With PET-OMat-S (machine-learned potential), we obtain for hexagonal In1 La1 Si1 [P6$_{3}$/mmc] (remark: without LO-TO splitting) a highest zone-center phonon frequency of 302 cm⁻¹.
Calculations on tetragonal Ge1 Mn2 Pd1 [P4/mmm] with HSE03 yield a density of states within about 0.2 eV of the Fermi level of 0.318 states/eV per atom, a spin polarisation near the Fermi level of -5.11 % and a largest spin moment on one atom of 4.338 μB.
Calculations on rhombohedral Ca1 H1 Sb1 Zn1 [R$\bar{3}$m] with PBEsol yield a lowest optical phonon at the zone centre (negative if imaginary) of 61.93 cm⁻¹.
Calculations on tetragonal Au1 Ca1 Mg1 Si2 [I$\bar{4}$m2] with MS-PBEl yield a volume of 20 Å³ per atom.
Calculations on monoclinic Br4 Cu1 Ga1 [C2] with PBEsol yield a static dielectric constant of 6.
With PBEsol, we obtain for TaGaP [P4/nmm] a volume of 16 Å³ per atom.
With PBEsol, we obtain for WC-type ZrTe ((10$\bar{1}$0) in-plane biaxial strain of +1.6%) a lowest optical phonon at the zone centre (negative if imaginary) of 199.4 cm⁻¹.
With N12-SX, we obtain for monoclinic Pb1 S1 Se1 Sn1 [C2/m] a calculated smallest direct gap of 0.409 eV.